monoclinic Bi$_{3}$LaS$_{6}$ (space group P2$_{1}$/m, no. 11); r2SCAN shifted to the HSE06 gap+SOC; refractive index at 589 nm (at 9° from c) 3.84; refractive index at 589 nm (nearly perpendicular to the bc plane) 4.02; refractive index at 589 nm (along b) 4.07
triclinic MoTlH$_{2}$Cl$_{8}$ (space group P$\bar{1}$, no. 2); r2SCAN+U+rVV10 shifted to the HSE06 gap; refractive index at 589 nm (at 23° from a) 2.44; refractive index at 589 nm (at 31° from c) 2.58; refractive index at 589 nm (at 48° from b) 2.82
C10H24Br3HgN (space group P-1); r2SCAN+rVV10 shifted to the HSE06 gap; refractive index at 589 nm (nearly perpendicular to the bc plane) 1.72; refractive index at 589 nm (at 43° from c) 1.76; refractive index at 589 nm (at 30° from b) 1.79
KVBr2F4 (space group C2/m); r2SCAN+rVV10 shifted to the HSE06 gap; refractive index at 589 nm (at 5° from a) 2.07; refractive index at 589 nm (along b) 1.72; refractive index at 589 nm (nearly perpendicular to the ab plane) 2.02
monoclinic Mg$_{3}$PtO$_{8}$B$_{2}$ (space group C2/m, no. 12); r2SCAN shifted to the HSE06 gap; refractive index at 589 nm (at 31° from a) 1.91; refractive index at 589 nm (along b) 2.00; refractive index at 589 nm (at 32° from c) 2.02
Dion–Jacobson layered perovskite Ta$_{3}$Ba$_{2}$CsO$_{10}$; r2SCAN shifted to the HSE06 gap; refractive index at 589 nm (across c) 2.02; refractive index at 589 nm (along c) 2.06
triclinic RaCr$_{2}$P$_{4}$O$_{14}$ (space group P$\bar{1}$, no. 2); r2SCAN+U shifted to the HSE06 gap; refractive index at 589 nm (at 30° from c) 1.67; refractive index at 589 nm (at 56° from b) 1.69; refractive index at 589 nm (at 36° from b) 1.70
orthorhombic MgLiNaF$_{4}$ (space group Imma, no. 74); r2SCAN shifted to the HSE06 gap; refractive index at 589 nm (along a) 1.33; refractive index at 589 nm (along b) 1.34; refractive index at 589 nm (along c) 1.34
OsO4 (space group I-42m); r2SCAN+rVV10 shifted to the HSE06 gap; refractive index at 589 nm (across c) 2.18; refractive index at 589 nm (along c) 2.17
monoclinic Bi$_{4}$O$_{9}$B$_{2}$ (space group P2$_{1}$/c, no. 14); r2SCAN shifted to the HSE06 gap+SOC; refractive index at 589 nm (along b) 2.33; refractive index at 589 nm (at 40° from c) 2.36; refractive index at 589 nm (at 41° from a) 2.37
monoclinic UAc$_{2}$Rb$_{3}$Se$_{6}$ (space group C2/m, no. 12); r2SCAN+rVV10 shifted to the HSE06 gap; refractive index at 589 nm (along b) 2.08; refractive index at 589 nm (along a) 2.10; refractive index at 589 nm (perpendicular to the ab plane) 2.13
Cu2Ga2TeSe3 (space group C2); r2SCAN shifted to the HSE06 gap; refractive index at 589 nm (at 52° from c) 3.33; refractive index at 589 nm (along b) 3.38; refractive index at 589 nm (at 25° from a) 3.41